Simulation summary

Task: estimate the DFT (PBEsol) result for the K4ZnAs2 (11-20) surface (R-3m, No. 166) (film 8.5 angstroms in thickness).
Answer: average nearest-neighbor distance 2.821 Å, vertical distance between the film's topmost and bottommost nuclei 5.759 Å and minimum interatomic distance 2.286 Å

Task: estimate the r2SCAN meta-GGA result for a (001) slab of TiCu (approximately 12 Å thick, with Ni on the outermost Ti sites) (remark: doubtful).
Answer: density of states N(E) averaged over approximately EF ± 0.2 eV 0.621 states/eV per atom

Q: What does DFT-LDA give for Sn on the In site (Sn_In) in ScZnInO4 (R3m, No. 160) (1/4 substitution) (remark: doubtful: it includes the strain energy of another functional's geometry)?
A: The energy of substitution is 1.08 eV.

Q: What does r2SCAN meta-GGA give for the LaNiSi (100) surface (I41md, No. 109) (film 4.2 angstroms in thickness)?
A: The specific surface energy is 1.34 J/m2.

Q: What does DFT-LDA give for a neutral N-site vacancy (V_N) (next to 6 Zr) in TiZr2N3 (P-3m1, No. 164) (24-site supercell, all Δμ = 0 relative to the elemental phases) (remark: doubtful: it includes the strain energy of another functional's geometry)?
A: The defect formation enthalpy ΔHf is 4.19 eV.

Task: estimate the DFT-LDA result for the L10 NiCu (101) surface (film 12.0 angstroms in thickness).
Answer: E_vac − EF 5.39 eV

Task: estimate the r2SCAN meta-GGA result for Zn on the Al site (Zn_Al) in NaTl-type LiAl (doped with 6.25% zinc) (remark: doubtful).
Answer: density of states N(E) averaged over approximately EF ± 0.4 eV 0.103 states/eV per atom

Task: estimate the HSE06@PBE result for the tetragonal ZrO2 (100) surface (film 3.6 angstroms in thickness).
Answer: theoretical energy gap 5.42 eV
In experiments on bulk ZrO2 (tetragonal, P42/nmc), the band gap is 5.8 eV.

Task: estimate the DFT (PBEsol) result for the (010) surface of FeNiB2 (Pmc21) (3.9 Å film) (remark: doubtful).
Answer: E_vac − EF 5.35 eV

Task: estimate the DFT (PBEsol) result for Ta5NbN6 (P-62m, No. 189).
Answer: density of states N(E) averaged over approximately EF ± 0.4 eV 0.114 states/eV per atom, Voigt–Reuss–Hill shear modulus 193.7 GPa, Young's modulus (Voigt–Reuss–Hill average) 485.6 GPa, c11 554.7 GPa, c12 226.4 GPa and c13 173.5 GPa

Task: estimate the PBE+D3(BJ) result for S on the Br site (S_Br) in CdI2-type MgBr2 (biaxial ε∥ = -0.5% on (0001), doping level 1/18).
Answer: net μ_spin per cell 0.999 μ_B and largest local magnetic moment (spin contribution) 0.447 μ_B

Task: estimate the DFT-LDA result for the fluorite-type TiH2 (111) surface (film 12.8 angstroms in thickness).
Answer: E_vac − EF 4.63 eV

Q: What does DFT (PBE) give for Nb on the Ti site (Nb_Ti) in a sheet of ZrTiSe4 (doped with 16.7% niobium)?
A: The E_vac − EF is 5.25 eV.

Task: estimate the DFT (PBEsol) result for GeSi5C5Sn (Cm, No. 8).
Answer: a 5.672 Å, length of lattice vector b 9.971 Å and c 5.722 Å

Task: estimate the DFT (PBEsol) result for Rh (Fm-3m).
Answer: density of states N(E) averaged over approximately EF ± 0.2 eV 1.281 states/eV per atom and average electron speed at the Fermi level 6.162 10⁵ m/s

Task: estimate the MS2 result for InGa5P3Sb3 (Pm, No. 6).
Answer: electron band mass 0.08 m₀

Task: estimate the DFT (PBE) result for the (100) surface of Ga2AlAs3 (Imm2) (6.1 Å film).
Answer: conduction band minimum below the vacuum level 4.78 eV

Task: estimate the DFT (PBE) result for the AuAg (10-11) surface (R-3m, No. 166) (film 10.1 angstroms in thickness).
Answer: density of states N(E) averaged over approximately EF ± 0.2 eV 0.275 states/eV per atom

Q: What does MACE-MPA-0 (machine-learned potential) give for Co3Tc (Pm-3m, No. 221)?
A: The bulk modulus B0 is 207 GPa.

Task: estimate the HSE06@PBE result for B2NP (R3m, No. 160).
Answer: theoretical energy gap 1.03 eV

Q: What does MS2 give for the NbP (110) surface (I41md, No. 109) (film 7.1 angstroms in thickness)?
A: The E_vac − EF is 3.89 eV.

Task: estimate the DFT (PBE) result for a neutral Ga interstitial in CuPt-ordered Ga2AsSb (R3m) (28-atom cell) (remark: doubtful).
Answer: density of states N(E) averaged over approximately EF ± 0.4 eV 0.121 states/eV per atom

Task: estimate the DFT (PBE) result for the TaV (100) surface (Cmmm, No. 65) (film 8.0 angstroms in thickness).
Answer: E_vac − EF 3.70 eV

Task: estimate the DFT (PBE) result for neutral antisite Mn on the Li sublattice (Mn_Li) in Li2MgMn3O8 (R-3m, No. 166) (28-site supercell, all Δμ = 0 relative to the elemental phases).
Answer: defect formation enthalpy ΔHf 1.57 eV